Relaxed structures from a DFT study of a free-standing 0.46 nm diameter [100] nanowire of Nb (Im-3m); 3 atoms per repeat

They can include metastable forms, forms that only their symmetry keeps from distorting, and reference structures, such as a clean host or a free molecule. Many lattices were held, and may come from another functional.

A wire (3 Nb atoms), relaxed in PBEsol:
3
Lattice="3.3199 0 0 0 14.5 0 0 -7.25 12.5574" pbc="T F F"
Nb 0 2.845 5.499
Nb 1.66 4.865 5.819
Nb 1.66 3.164 7.519

A wire (3 Nb atoms, spin-polarized), relaxed in r2SCAN:
3
Lattice="3.3199 0 0 0 14.5 0 0 -7.25 12.5574" pbc="T F F"
Nb 0 2.837 5.49
Nb 1.66 4.874 5.818
Nb 1.66 3.164 7.527
